amorphous SiO2 with 1.4 free OH per nm², one impact of a neutral 50 eV Ar atom, incident at 30° from the normal, on a line that passes 1.65 Å from O 0.6 Å below the top and 1.90 Å from Si 1.2 Å below the top, slab at 0 K by r2SCAN molecular dynamics (remark: one trajectory, not a mean; a learned potential made the glass) -> greatest depth of the Ar (below the host's highest atom, negative above it) 5.39 Å, closest approach of the projectile to any H atom 2.90 Å, closest approach of the projectile to any O atom 1.70 Å, closest approach of the projectile to any Si atom 1.48 Å, greatest recoil energy of any of the slab's O atoms 5.62 eV, greatest recoil energy of any of the slab's Si atoms 7.12 eV